First-principles data

formula & method & remark & migration barrier of the pair of substitutional Cr and a vacancy on Cu sites [eV] \\
\hline
Cr migration in bulk Cu & DFT-PBEsol & the same calculation in r2SCAN missed its lab check & 0.76 \\